Calculated properties

- C14H12MnN2O6 [P21/c, no. 14]: r2SCAN+rVV10 electron DOS effective mass 6.9 mₑ, effective density of states in the conduction band at 300 K 4.6e+20 cm^-3, energy of the next same-spin conduction band above the lowest conduction band 0.01 eV, valence band DOS mass 15 mₑ, effective density of states in the valence band at 300 K 1.5e+21 cm^-3, splitting between the top valence band and the next same-spin band 0.19 eV
- KNaYF5 [C2/c, no. 15]: r²SCAN electron DOS effective mass 0.63 mₑ, effective density of states in the conduction band at 300 K 1.3e+19 cm^-3, splitting between the lowest and second-lowest conduction bands 1.75 eV, effective mass of holes 24 mₑ, valence band DOS mass 19 mₑ, effective density of states in the valence band at 300 K 2e+21 cm^-3
- AlPSe2S2 [P222]: r2SCAN+rVV10 electron DOS effective mass 1.4 mₑ, effective density of states in the conduction band at 300 K 4.3e+19 cm^-3, splitting between the lowest and second-lowest conduction bands 0.46 eV, effective mass of holes 1.7 mₑ, valence band DOS mass 1.7 mₑ, effective density of states in the valence band at 300 K 5.5e+19 cm^-3
- Rb3Tl4Cl8 [C2/m, no. 12]: r2SCAN+rVV10 electron DOS effective mass 6.0 mₑ, effective density of states in the conduction band at 300 K 3.7e+20 cm^-3, energy of the next same-spin conduction band above the lowest conduction band 2.74 eV, effective mass of holes 17 mₑ, valence band DOS mass 7.7 mₑ, effective density of states in the valence band at 300 K 5.3e+20 cm^-3
- Pa(PO4)F2 [Pmmn, no. 59]: r2SCAN+rVV10 electron DOS effective mass 36 mₑ, effective density of states in the conduction band at 300 K 5.3e+21 cm^-3, splitting between the lowest and second-lowest conduction bands 0.00 eV, effective mass of holes 6.4 mₑ, effective hole mass in the layer plane 5.2 mₑ, valence band DOS mass 15 mₑ
- C2H8N4O4Se [P-1, no. 2]: r2SCAN+rVV10 electron DOS effective mass 4.9 mₑ, effective density of states in the conduction band at 300 K 2.7e+20 cm^-3, splitting between the lowest and second-lowest conduction bands 0.09 eV, effective mass of holes 3.6 mₑ, valence band DOS mass 5.3 mₑ, effective density of states in the valence band at 300 K 3e+20 cm^-3
- BaCaS2 [R-3m, no. 166]: r2SCAN+rVV10 electron DOS effective mass 1.1 mₑ, effective density of states in the conduction band at 300 K 2.8e+19 cm^-3, splitting between the lowest and second-lowest conduction bands 3.03 eV, effective mass of holes 0.90 mₑ, valence band DOS mass 0.90 mₑ, effective density of states in the valence band at 300 K 2.1e+19 cm^-3
- C15H17NO4 [P-1, no. 2]: r2SCAN+rVV10 electron DOS effective mass 7.9 mₑ, effective density of states in the conduction band at 300 K 5.6e+20 cm^-3, splitting between the lowest and second-lowest conduction bands 0.01 eV, effective mass of holes 11 mₑ, valence band DOS mass 11 mₑ, effective density of states in the valence band at 300 K 8.6e+20 cm^-3
- Tl5LaCl8 [I-4, no. 82]: r2SCAN+rVV10 electron DOS effective mass 2.6 mₑ, effective density of states in the conduction band at 300 K 1.1e+20 cm^-3, splitting between the lowest and second-lowest conduction bands 0.09 eV, effective mass of holes 1.7 mₑ, valence band DOS mass 4.9 mₑ, effective density of states in the valence band at 300 K 2.7e+20 cm^-3
- Tl2MgMnF6 [Fm-3m, no. 225]: r2SCAN+U electron DOS effective mass 0.50 mₑ, effective density of states in the conduction band at 300 K 8.9e+18 cm^-3, energy of the next same-spin conduction band above the lowest conduction band 0.17 eV, effective mass of holes 8.8 mₑ, valence band DOS mass 9.0 mₑ, effective density of states in the valence band at 300 K 6.8e+20 cm^-3
- Cu3AsS4 [Pmn21, no. 31]: r²SCAN electron DOS effective mass 0.12 mₑ, effective density of states in the conduction band at 300 K 1.1e+18 cm^-3, splitting between the lowest and second-lowest conduction bands 0.21 eV, effective mass of holes 0.96 mₑ, valence band DOS mass 1.2 mₑ, effective density of states in the valence band at 300 K 3.2e+19 cm^-3
- Cr2PaSbO8 [I-4m2, no. 119]: r2SCAN+U electron DOS effective mass 0.83 mₑ, effective density of states in the conduction band at 300 K 1.9e+19 cm^-3, energy of the next same-spin conduction band above the lowest conduction band 0.52 eV, energy offset to the CBM of the other spin channel 0.87 eV, effective mass of holes 1.4 mₑ, valence band DOS mass 1.4 mₑ
- SrLaCuSe3 [P21/m, no. 11]: r2SCAN+rVV10 electron DOS effective mass 0.77 mₑ, effective density of states in the conduction band at 300 K 1.7e+19 cm^-3, splitting between the lowest and second-lowest conduction bands 0.50 eV, effective mass of holes 1.2 mₑ, valence band DOS mass 4.6 mₑ, effective density of states in the valence band at 300 K 2.5e+20 cm^-3
- Fr2CuMnCl6 [I4/mmm, no. 139]: r2SCAN+U+rVV10 electron DOS effective mass 2.9 mₑ, effective density of states in the conduction band at 300 K 1.3e+20 cm^-3, energy of the next same-spin conduction band above the lowest conduction band 3.70 eV, energy offset to the CBM of the other spin channel 3.00 eV, effective mass of holes 0.96 mₑ, valence band DOS mass 1.6 mₑ
- Fr2Te5 [C2/m, no. 12]: r2SCAN+rVV10 electron DOS effective mass 1.1 mₑ, effective density of states in the conduction band at 300 K 2.9e+19 cm^-3, splitting between the lowest and second-lowest conduction bands 0.74 eV, effective mass of holes 0.48 mₑ, valence band DOS mass 0.54 mₑ, effective density of states in the valence band at 300 K 1e+19 cm^-3
- Sc3Ga5O12 [Ia-3d, no. 230]: r²SCAN electron DOS effective mass 0.77 mₑ, effective density of states in the conduction band at 300 K 1.7e+19 cm^-3, splitting between the lowest and second-lowest conduction bands 0.16 eV, effective mass of holes 4.7 mₑ, valence band DOS mass 8.2 mₑ, effective density of states in the valence band at 300 K 5.9e+20 cm^-3
- C8H16CuIN2 [C2221]: r2SCAN+rVV10 electron DOS effective mass 1.7 mₑ, effective density of states in the conduction band at 300 K 5.8e+19 cm^-3, splitting between the lowest and second-lowest conduction bands 0.38 eV, effective mass of holes 3.3 mₑ, valence band DOS mass 4.7 mₑ, effective density of states in the valence band at 300 K 2.6e+20 cm^-3
- K2U3SnS8 [R3m, no. 160]: r2SCAN+rVV10 electron DOS effective mass 5.5 mₑ, effective density of states in the conduction band at 300 K 3.2e+20 cm^-3, energy of the next same-spin conduction band above the lowest conduction band 0.03 eV, energy offset to the CBM of the other spin channel 0.71 eV, effective mass of holes 8.5 mₑ, valence band DOS mass 7.0 mₑ
- CuCr2O6 [P-1, no. 2]: r2SCAN+U electron DOS effective mass 3.8 mₑ, effective density of states in the conduction band at 300 K 1.9e+20 cm^-3, energy of the next same-spin conduction band above the lowest conduction band 0.32 eV, energy offset to the CBM of the other spin channel 1.11 eV, effective mass of holes 1.6 mₑ, valence band DOS mass 1.9 mₑ
- Cs3Dy3HfS8 [R-3m, no. 166]: r2SCAN+rVV10 electron DOS effective mass 0.55 mₑ, effective density of states in the conduction band at 300 K 1e+19 cm^-3, splitting between the lowest and second-lowest conduction bands 0.33 eV, effective mass of holes 0.88 mₑ, valence band DOS mass 2.1 mₑ, effective density of states in the valence band at 300 K 7.5e+19 cm^-3
- Na3NiGa2O6 [C2/m, no. 12]: r2SCAN+U electron DOS effective mass 13 mₑ, effective density of states in the conduction band at 300 K 1.2e+21 cm^-3, energy of the next same-spin conduction band above the lowest conduction band 1.59 eV, effective mass of holes 17 mₑ, valence band DOS mass 10 mₑ, effective density of states in the valence band at 300 K 7.9e+20 cm^-3
- RuBr3Cl [Cmcm, no. 63]: r2SCAN+rVV10 electron DOS effective mass 6.7 mₑ, effective density of states in the conduction band at 300 K 4.3e+20 cm^-3, energy of the next same-spin conduction band above the lowest conduction band 0.00 eV, effective mass of holes 3.8 mₑ, valence band DOS mass 10 mₑ, effective density of states in the valence band at 300 K 8.4e+20 cm^-3
- Rb3Mn2Br5Cl2 [I4/mmm, no. 139]: r2SCAN+U+rVV10 electron DOS effective mass 0.48 mₑ, effective density of states in the conduction band at 300 K 8.5e+18 cm^-3, energy of the next same-spin conduction band above the lowest conduction band 0.11 eV, effective mass of holes 5.9 mₑ, valence band DOS mass 8.5 mₑ, effective density of states in the valence band at 300 K 6.2e+20 cm^-3
- Cs2MgCl4 [Pnma]: r2SCAN+rVV10 electron DOS effective mass 0.42 mₑ, effective density of states in the conduction band at 300 K 6.7e+18 cm^-3, splitting between the lowest and second-lowest conduction bands 0.91 eV, effective mass of holes 3.3 mₑ, valence band DOS mass 9.2 mₑ, effective density of states in the valence band at 300 K 6.9e+20 cm^-3
- GdI2Br [C2/m, no. 12]: r2SCAN+rVV10 electron DOS effective mass 40 mₑ, effective density of states in the conduction band at 300 K 6.4e+21 cm^-3, energy of the next same-spin conduction band above the lowest conduction band 0.01 eV, effective mass of holes 1.2 mₑ, effective hole mass in the layer plane 1.5 mₑ, valence band DOS mass 1.3 mₑ
- RbSnP [P63mc, no. 186]: r2SCAN+rVV10 electron DOS effective mass 0.19 mₑ, effective density of states in the conduction band at 300 K 2.1e+18 cm^-3, splitting between the lowest and second-lowest conduction bands 0.50 eV, effective mass of holes 0.44 mₑ, valence band DOS mass 1.1 mₑ, effective density of states in the valence band at 300 K 2.9e+19 cm^-3
- Li2PbNpS4 [P2/m, no. 10]: r²SCAN electron DOS effective mass 17 mₑ, effective density of states in the conduction band at 300 K 1.7e+21 cm^-3, energy of the next same-spin conduction band above the lowest conduction band 0.00 eV, effective mass of holes 0.91 mₑ, valence band DOS mass 1.8 mₑ, effective density of states in the valence band at 300 K 6.2e+19 cm^-3
- RbHS3 [P21]: r2SCAN+rVV10 electron DOS effective mass 4.0 mₑ, effective density of states in the conduction band at 300 K 2e+20 cm^-3, splitting between the lowest and second-lowest conduction bands 0.15 eV, effective mass of holes 2.7 mₑ, valence band DOS mass 4.9 mₑ, effective density of states in the valence band at 300 K 2.7e+20 cm^-3
- CaSiF6 [Fm-3m]: r²SCAN electron DOS effective mass 0.64 mₑ, effective density of states in the conduction band at 300 K 1.3e+19 cm^-3, splitting between the lowest and second-lowest conduction bands 1.62 eV, effective mass of holes 6.2 mₑ, valence band DOS mass 23 mₑ, effective density of states in the valence band at 300 K 2.8e+21 cm^-3
- SrMnCl4 [I41/amd, no. 141]: r2SCAN+U+rVV10 electron DOS effective mass 1.2 mₑ, effective density of states in the conduction band at 300 K 3.3e+19 cm^-3, energy of the next same-spin conduction band above the lowest conduction band 0.13 eV, effective mass of holes 5.1 mₑ, valence band DOS mass 11 mₑ, effective density of states in the valence band at 300 K 8.9e+20 cm^-3
- RbSH [P21/m, no. 11]: r2SCAN+rVV10 electron DOS effective mass 0.40 mₑ, effective density of states in the conduction band at 300 K 6.4e+18 cm^-3, splitting between the lowest and second-lowest conduction bands 0.39 eV, effective mass of holes 2.0 mₑ, valence band DOS mass 2.3 mₑ, effective density of states in the valence band at 300 K 8.5e+19 cm^-3
- Rb2PtCl2F4 [I4/mmm, no. 139]: r²SCAN electron DOS effective mass 1.3 mₑ, effective density of states in the conduction band at 300 K 3.6e+19 cm^-3, splitting between the lowest and second-lowest conduction bands 0.97 eV, effective mass of holes 3.1 mₑ, valence band DOS mass 5.5 mₑ, effective density of states in the valence band at 300 K 3.2e+20 cm^-3